Simulation summary

## reconstructed fluorinated h-La2O3(0001) with F, after substitution of 3.3 O nm⁻² by 2 F apiece, removal of one surface atom as LaF3(g), 1.20 nm² slab cell
r2SCAN+rVV10 results
remark: not checked against measurements; a rebuilt layer, which a real surface needn't reach; an upper bound; the slab may be too thin
removal energy (at the easiest site found, with any ligands taken from the surface): 5.48 eV

## a-InGaO (In:Ga = 1:2), Ga atom (neighbours O at 1.84, 1.85 and 1.85 Å; nearest metal Ga at 3.14 Å; 1.63 Å from the defect) with the most spin in its sphere at an O vacancy (charge +1; the missing O was bonded to 1 In and 2 Ga; nearest metals Ga at 1.6 Å, In at 1.8 Å, Ga at 2.6 Å, Ga at 3.3 Å and In at 3.4 Å)
LAK on r2SCAN geometries results
remark: a learned potential made the glass; this form is never the stable one in HSE06
net s spin on the atom (in its PAW sphere): 0.077 electrons
net p spin on the atom (in its PAW sphere): 0.097 electrons
net d spin on the atom (in its PAW sphere): 0.007 electrons

## MoBr4(g) + 3/2 H2(g) → Mo(s) + 1/2 Br2(g) + 3 HBr(g)
optB88-vdW//rev-vdW-DF2 results
remark: this method missed its lab check, putting depositions too far uphill
electronic reaction energy: 1.58 eV
reaction free energy with each gas at 1 bar (200 °C): 0.97 eV
reaction free energy with each gas at 1 bar (300 °C): 0.85 eV
reaction free energy with each gas at 1 bar (400 °C): 0.74 eV

## vacancy-compensated Sr-doped ZrO2 in the antipolar Pbca structure, 6.25% Sr on cation sites, 3.12% V_O on O sites, 0% biaxial strain relative to the polar phase's (111) plane, lowest-energy orientation for this phase, one Zr30Sr2O62 SQS cell
r²SCAN results
remark: not checked against measurements
theoretical band gap (counting any defect levels): 4.2 eV

## Co(0001) (clean surface), surface Co atom (bonded to 9 Co, and to 2 C of the adsorbate; 0.2 Å above the adsorbate-free surface's top heavy atom) beside the adsorbed product of the step ZnEt2 → ZnEt* + Et*, adsorption density 1.19 nm⁻²
r2SCAN on r2SCAN+rVV10 geometries results
remark: the product may have lower forms
Bader charge of Co (ground state): 0.15 e
Bader charge of Co (with the core hole, counting its charge): 0.03 e
local spin moment of Co (ground state): 1.79 μB
local spin moment of Co (with the core hole): 0.47 μB

## NiN on Al-terminated NiAl(100)
rev-vdW-DF2 results
shortest bond from adsorbate Ni to surface Al: 2.32 Å
shortest bond from adsorbate N to surface Al: 1.86 Å
Ni-N bond length within the adsorbate: 1.78 Å

## ferroelectric orthorhombic HfO2, interstitial oxygen (O_i), total magnetization (μB): 0 for q = 0, 1 for q = -1
DD-r2SCAN results
remark: a lower electronic state was found; one charge is never the lowest (negative U); such values missed their lab check
vertical photoionization energy (electron release from charge -1): 6.66 eV
vertical emission energy if radiative (hole capture at charge -1): 0.21 eV

## non-crystalline Ga2O3, O atom (bonded to 4 Ga; 3.84 Å from the defect) at an O vacancy (charge +2; the missing O was bonded to 3 Ga; nearest metals Ga at 1.6 Å, Ga at 2.1 Å, Ga at 2.2 Å, Ga at 3.1 Å and Ga at 3.3 Å)
HSE06 on r2SCAN geometries results
remark: such values missed their lab check; a learned potential made the glass; includes a lasting rearrangement of the glass; the sign means little, as η is near 1
quadrupole coupling C_Q of ¹⁷O: -3.24 MHz

## the reaction N2H4* → 2 NH2* on Rh(211) precovered with 1.7 hfac per nm², 1.78 nm² cell, hfac: hexafluoroacetylacetonate
harmonic transition-state theory on r2SCAN+rVV10//rev-vdW-DF2 results
remark: the same calculation in rev-vdW-DF2 missed its lab check on clean surfaces' barriers; the layer rearranges into a higher form than its reference, and a lower one may exist; the layer has a lower arrangement that the search missed; the search may have missed a lower arrangement of the layer; the slab's lower magnetic state isn't used
log10 of the forward rate constant in s⁻¹ (200 °C): 7.0
log10 of the forward rate constant in s⁻¹ (300 °C): 8.3
log10 of the forward rate constant in s⁻¹ (400 °C): 9.1

## TiSi (Pnma, #62), random vacancies on the Si sublattice, 6% Si-site defects, equivalent to 3.1 in every 100 lattice sites, spins initialized ferromagnetically
PBEsol results
remark: relaxed without spin
typical distance from Si to the nearest Si: 2.38 Å
typical distance from Si to the nearest Ti: 2.54 Å
typical distance from Ti to the nearest Ti: 3.15 Å

## aqueous oxidation of the Si-H bond of SiH2(SiH3)-H (a cluster model of silicon) by H2O2 with HF, 3 additional explicit water molecules, 1 M preassociated etchant, stepwise oxidation
r2SCAN-D4/SMD//B3LYP-D4 results
remark: this method missed its lab check
Gibbs energy barrier at 25 °C (largest rise from the reactants or any minimum reached first): 105.3 kJ/mol
log10 of the Eyring rate per bond in s⁻¹ (25 °C, 1 mol/L of preassociated etchant): -5.7

## ordered AlSb0.5As0.5 (P-4m2, #115), antimony-site germanium (Ge_Sb), ordered alloy, under the most favorable growth conditions for the defect, Δμ_Ge = 0 eV and Δμ_Sb = -0.48 eV relative to the elemental phases
r2SCAN+rVV10 with HSE06 band edges results
remark: not checked against measurements
formation energy with Fermi level at valence band top (charge -1): 1.02 eV
formation energy with Fermi level in mid gap: 0.35 eV

## wurtzite AlN (P63mc, #186), vacancy on the aluminum sublattice complexed with aluminum-site zinc (V_Al–Zn_Al), charge -1, spin 3/2, about Cs symmetry, nucleus: Al with 4 N at 1.84 to 1.89 Å, 1.84 Å from the atom with the most spin, mean of 2 alike
PBEsol on HSE06 geometries results
quadrupole coupling eQVzz/h of ²⁷Al: -4.48 MHz
net spin on the atom (in its Voronoi cell): 0.007 electrons

## amorphous HfO2 on an amorphous SiO2 substrate, Hf atom (bonded to 6 O at 1.94 to 2.23 Å; 4.2 Å from the defect's centre; 1.1 Å into the amorphous HfO2 from the interface) at interstitial O (charge -2; 1.4 Å into the amorphous SiO2 from the interface) in a stack
HSE06 ΔSCF results
remark: atoms' shifts narrowly missed their lab check; one small model of the interface; includes a wider rearrangement of the stack; a lower structure may be missing; the frozen core made Hf's shifts 21% too large in test molecules
core-level Hf 4f binding-energy shift (relative to the mean line inside the amorphous HfO2 without the defect): -0.61 eV

## Si3H8* → SiH3SiH2* + SiH3* on silicon-terminated tetragonal MoSi2(112) with 8.1 preadsorbed Cl/nm², slab cell with a surface area of 1.24 nm²
r2SCAN+rVV10//rev-vdW-DF2 results
remark: the same calculation in rev-vdW-DF2 missed its lab check on clean surfaces' barriers; the surface itself rearranges; the layer rearranges into a higher form than its reference, and a lower one may exist; the layer has a lower arrangement that the search missed; may include a further rebuilding of the surface; DFT didn't follow the whole path
reverse activation barrier from the separately adsorbed products: 2.08 eV

## Au (Fm-3m, #225), substitutional Se solute on the Au site at a coherent (111) twin boundary
r2SCAN (VASP) results
Bader charge of Se (on the site nearest the fault plane): -0.1 e
shortest Se-Au distance (on the site nearest the fault plane): 2.957 Å
displacement of Se off its site (on the site nearest the fault plane): 0.00 Å
Bader charge of Se (far from the fault): -0.1 e
shortest Se-Au distance (far from the fault): 2.945 Å
displacement of Se off its site (far from the fault): 0.00 Å

## a-GaZnO (Ga:Zn = 1:1), Zn atom (bonded to 4 O; 2.92 Å from the defect) at an O vacancy holding two H (charge 0; as two H on metals; the missing O was bonded to 2 Ga and 1 Zn; nearest metals Ga at 1.8 Å, Zn at 2.0 Å, Zn at 3.0 Å, Zn at 3.1 Å and Ga at 3.2 Å)
HSE06 on r2SCAN geometries results
remark: such values missed their lab check; a learned potential made the glass; includes a lasting rearrangement of the glass
quadrupole coupling C_Q of ⁶⁷Zn: -19.5 MHz

## amorphous oxide with a metal composition of In:Ga:Zn = 1:4:1, Ga atom (bonded to 5 O at 1.87 to 2.06 Å), quenched sample no. 6, free of defects
HSE06 on r2SCAN geometries results
remark: such values missed their lab check; a learned potential made the glass
quadrupole coupling C_Q of ⁷¹Ga: -11.9 MHz

## clean Si0.5Ge0.5(100)-p(2×2) with buckled dimers, F atom (in F5W; bonded to W; F-W 1.85 Å; one of 3 alike) of reacted WF6 (split into F5W (on Ge and Si) and F (on Si)), adsorption density 0.82 nm⁻²
r2SCAN on r2SCAN+rVV10 geometries results
remark: one random arrangement of the alloy; other products may be lower; less sure, as electrons probably drifted into a level that the hole pulls down
Bader charge of F (with the core hole, counting its charge): 0.03 e
adsorbate's gain of Bader electrons with the core hole (which overstates the charge transfer): 0.58

## missing oxygen atom with 2 added hydrogen atoms near the GaN(0001)/Al2O3 interface, 2.7 Å deep in a-Al2O3 on Ga-face GaN (0001), interface 1
r²SCAN results
remark: one site in one model; shallow levels aren't counted; the passivant doesn't stay bonded at the defect; includes a wider rearrangement of the stack
stable charge with the Fermi level at the VBM of GaN: 4 e
stable charge with the Fermi level at the CBM of GaN: 0.00 e

## a-InGaO (In:Ga = 1:5), O atom (neighbours Ga at 1.96 Å (which has 4 O), Ga at 1.98 Å (5 O), Ga at 2.07 Å (6 O), In at 2.28 Å (5 O); 2.75 Å from the defect) at an O vacancy holding one H (charge 0; as H on metal; the missing O was bonded to 3 Ga; nearest metals Ga at 1.8 Å, Ga at 2.1 Å, Ga at 2.1 Å, In at 3.2 Å and Ga at 3.4 Å)
HSE06 on r2SCAN geometries results
remark: a learned potential made the glass; it may ionize in a larger cell; this form is never the stable one in HSE06
net s spin on the atom (in its PAW sphere): 0.006 electrons
net p spin on the atom (in its PAW sphere): 0.033 electrons

## non-crystalline SiO2 bearing 4.1 surface OH groups per nm², reaction O-SiH2Me* + H2O → O-SiHMe(OH)* + H2 (co-reactant's ligand exchange; following O-H* + SiH3Me → O-SiH2Me* + H2; the grafted Si is bonded to one O of the surface), A_cell = 1.45 nm²
RPBE//r2SCAN+rVV10 results
remark: r2SCAN+rVV10 missed its lab check on barriers; one patch of a glass that a learned potential made
activation barrier (from the adsorbed state): 1.43 eV
transition-state energy (relative to the separated reactants): 1.17 eV
reverse barrier (from the adsorbed products): 2.21 eV

## reaction 1/2 [ScI3]2(g) + 7/2 Si2Cl6(g) → ScSi(s) + 3 SiCl4(g) + 3 SiCl3I(g)
rev-vdW-DF2 results
remark: this method missed its lab check, putting depositions too far uphill
electronic reaction energy: 1.16 eV
reaction free energy with each gas at 1 bar (200 °C): -0.06 eV
reaction free energy with each gas at 1 bar (300 °C): -0.28 eV
reaction free energy with each gas at 1 bar (400 °C): -0.50 eV

## bcc-W Σ17(530)[001] STGB (solute: C), solute in interstitial positions, 3.42 per nm² of boundary area
PBEsol + SOC + Landauer transport results
remark: the same calculation in r2SCAN missed its lab check on pure metals' clean boundaries; the solute changed the boundary's structure; may not be converged
specific resistance added to the clean boundary's: -0.21 fΩ m²
specific resistance: 1.42 fΩ m²
mean electron reflection probability: 52.6 %
Landauer conductance per area: 0.3709 ×10¹⁵ S/m²

## amorphous oxide with a metal composition of In:Ga:Zn = 4:2:3, In atom (bonded to 5 O; 3.38 Å from the defect) at an O vacancy with one H 2.2 Å away (charge -1; as H on metal; the missing O was bonded to 1 In, 1 Ga and 2 Zn; the metals nearest to the vacant site are Zn at 1.4 Å, Ga at 1.5 Å, Zn at 2.0 Å, In at 2.4 Å and Zn at 3.4 Å)
LAK on r2SCAN geometries results
remark: such values missed their lab check, which had only other elements; a learned potential made the glass; it may ionize in a larger cell; metals trap two of the electrons, and in HSE06 such forms are almost never as stable as charge +1; the sign means little, as η is near 1
quadrupole coupling C_Q of ¹¹⁵In: 155 MHz

## solid Rh(C6H8)(C5H4Me) (C6H8 has SMILES C1=CCCC=C1), molecular solid, P21/c, 4 f.u. per primitive cell, assumed isostructural with the iridium analogue
rev-vdW-DF2 results
remark: this method missed its lab check on differences between like compounds; this functional's sublimation energies depend on the pseudopotentials
sublimation enthalpy at 298 K: 93.6 kJ/mol

## amorphous oxide with a metal composition of In:Ga:Zn = 1:3:2, O atom (bonded to 2 In and 2 Zn; 2.36 Å from the defect) at interstitial H (charge -1; as a hydroxyl; nearest metals Zn at 2.3 Å, Zn at 2.4 Å, Ga at 2.6 Å, In at 2.6 Å and In at 3.0 Å)
HSE06 on r2SCAN geometries results
remark: such values missed their lab check; a learned potential made the glass; metals trap two of the electrons, and in HSE06 such forms are almost never as stable as charge +1
quadrupole coupling C_Q of ¹⁷O: -1.82 MHz

## formation of neutral [Mg(SO4)(H2O)5] and H⁺ from the [Mg(HSO4)(H2O)5]⁺ cation in water, ligand, in any protonation state: sulfate
PBE0-D3(BJ)/SMD//B3LYP-D4 with no outer waters and a literature proton hydration energy results
remark: the same calculation in ωB97M-V/SMD missed its lab check; the method's mean absolute error on like measurements is 4.1 log units
pKa at 25 °C: -0.4

## normal Zr-O bond at the orthorhombic Hf0.5Zr0.5O2(100)/amorphous SiO2 interface, 0.6 Å into the orthorhombic Hf0.5Zr0.5O2 from interface 1, total charge 0, reaction: Zr-O + H2O → Zr-OH + H-O
r2SCAN+rVV10 + transition-state theory with a kT/h prefactor results
remark: one path at one site in one model; a route with other bond changes is lower; not checked against measurements
log10 of the zero-point-corrected forward rate per second (at 125 °C): 10.8
log10 of the zero-point-corrected forward rate per second (at 400 °C): 11.9
log10 of the zero-point-corrected reverse rate per second (at 125 °C): 5.9
log10 of the zero-point-corrected reverse rate per second (at 400 °C): 9.0

## 4H-SiC, carbon-site nitrogen complexed with carbon-site nitrogen (N_C–N_C), 4H stacking, Q = 0 e, at C positions with 4-fold (1.89 Å) and 4-fold (1.88–1.90 Å) Si coordination
r²SCAN results
Bader charge of Si (one atom 1.7 Å from the defect's centre): 1.83 e
Bader charge of Si (mean over 2 atoms 2.3 Å from the defect's centre): 2.81 e
Bader charge of Si (mean over 2 atoms 2.4 Å from the defect's centre): 2.79 e
Bader charge of C (mean over 2 atoms 2.5 Å from the defect's centre): -2.74 e
Bader charge of Si (one atom 3.2 Å from the defect's centre): 2.80 e
Bader charge of Si (one atom 3.4 Å from the defect's centre): 2.55 e

## fluorinated wurtzite ZnO(10-10) with 11.9 F/nm², ligand transfer F* + TaCl5 → Cl* + TaFCl4, which hands Cl to a top Zn atom (originally bonded to 4 F and 1 O), 1.34 nm² slab cell
HSE06-D3(BJ)//r2SCAN+rVV10 results
remark: r2SCAN+rVV10 missed its lab check on barriers; a higher saddle may lie on the way; a lower path may exist; the surface is metastable, as it has a lower form
activation barrier (from the adsorbed state): 0.23 eV
transition-state energy (relative to the separated reactants): -1.52 eV
reverse barrier (from the adsorbed products): 0.49 eV

## W2C (P-31m), Cr migration by the vacancy mechanism, on W's site, paired with a vacancy of W
optB86b-vdW on r2SCAN geometries results
magnetic moment of Cr (in the lowest state): 0.57 μB